Calculated properties

harmonic transition-state theory on r2SCAN+rVV10//rev-vdW-DF2 predicts that the reaction AlH(N(CH3)3)* → Al(N(CH3)3)* + H* on Al/Ir-terminated IrAl(110) (remark: the same calculation in rev-vdW-DF2 missed its lab check on barriers; a bond is so stretched that an adsorbate may be little more than its pieces) has a log10 of the forward rate constant in s⁻¹ (200 °C) of 12.6, a log10 of the forward rate constant in s⁻¹ (300 °C) of 12.7 and a log10 of the forward rate constant in s⁻¹ (400 °C) of 12.8.
harmonic transition-state theory on RPBE//rev-vdW-DF2 gives the reaction CCHCHCHCHC* → CHCHCHC* + CHC* on Si-terminated Mo3Si(110) a log10 of the forward rate constant in s⁻¹ (200 °C) of 2.1, a log10 of the forward rate constant in s⁻¹ (300 °C) of 4.2, a log10 of the forward rate constant in s⁻¹ (400 °C) of 5.8 and a log10 of the backward rate constant in s⁻¹ (300 °C, per site at unit coverages) of 5.2.